Formula  Space group  Theory  Result
RbLaOs2O7  P4/mmm  DFT (r2SCAN)  heat of formation -1.83 eV atom⁻¹
tetragonal IO3ScSr2  P4/nmm  r2SCAN+rVV10  crystallographic density Dx 4.84 g/cm³; energy above the lowest-energy combination of other phases -9 meV/atom; cohesive energy Ec 5.75 eV atom⁻¹